Calculated properties

substrate-free ZrO2 film with a thickness of 6 cation layers, cut parallel to the (001) plane of the polar Pca21 crystal, polar axis c, with 2 NH3 taken up on each face per 27 Å² cell, faces named by its polarization as cut by r²SCAN+rVV10 (remark: not checked against measurements; the film left that phase as it relaxed, and what it became depends on the search) => change from the bulk in the spacing between cation layers 1 and 2 (counted from the polarization's positive face) -10.1 %, change from the bulk in the spacing between cation layers 2 and 3 (counted from the polarization's positive face) 12.0 %, change from the bulk in the spacing between cation layers 3 and 4 (counted from the polarization's positive face) -8.9 %, change from the bulk in the spacing between cation layers 4 and 5 (counted from the polarization's positive face) 11.8 %, change from the bulk in the spacing between cation layers 5 and 6 (counted from the polarization's positive face) -8.7 %